First-principles data

When cubic H6 Os1 Sr2 [#225] is calculated with r2SCAN meta-GGA, the vibrational Helmholtz free energy at 50 K is 141 meV atom⁻¹, the vibrational Helmholtz free energy at 100 K is 139 meV atom⁻¹, the vibrational Helmholtz free energy at 200 K is 131 meV atom⁻¹, the vibrational Helmholtz free energy at 298 K is 118 meV atom⁻¹, the vibrational Helmholtz free energy at 600 K is 52 meV atom⁻¹ and the vibrational Helmholtz free energy at 1000 K is -78 meV atom⁻¹. We ran r²SCAN+SOC on n-type conduction in rhombohedral Ho1 S2 Tl1 [#166] and found that its S (600 K, doping 1e+18 cm⁻³) is -693 μV/K, its S (600 K, doping 1e+19 cm⁻³) is -495 μV/K, its S (600 K, doping 1e+20 cm⁻³) is -298 μV/K and its S (600 K, doping 1e+21 cm⁻³) is -119 μV/K.